## orthorhombic Co-Cu compound Co3Cu in Pmmn
SevenNet-l3i5 (machine-learned potential) results
mean atomic volume: 11.1 A^3/atom